Simulation summary

According to MGGAC, TlCdBiCl6 (P312) has a directionally averaged hole effective mass (harmonic mean) of 1.859 m0. At the MVS level, ZrTiSe4 (P2/m) (+3% biaxial strain in the (100) plane) (remark: doubtful: the gap is so narrow that the bands may be crossed or inverted) shows a computed Eg (direct) of 0.224 eV. According to DFT (PBEsol), MgCaZn3Se5 (Imm2) has an enthalpy of formation of -0.96 eV/atom. At the OFR2 level, TiMoRuPt (Pmmm) shows a cell volume per atom of 14.7 Å³/atom. According to SevenNet-0 (machine-learned potential), NbRhPtCu (I-4m2) (remark: without LO-TO splitting) has a top zone-centre optical mode of 167 cm⁻¹. At the WC level, ZnZr3Ti2 (P4/mmm) shows a DOS within ~0.2 eV of EF of 1.327 states/eV per atom. According to vdW-DF-cx, InAs (P4/nmm) has a computed band-gap energy of 0.00 eV. When InAs (zinc blende, F-43m) is measured, the band gap is 0.36 eV. At the DFT (PBEsol) level, SnPb3STeSe2 (Pmm2) ([100] axis strained uniaxially by +2%) shows a lowest zone-centre optic mode frequency (negative when imaginary) of 13.29 cm⁻¹.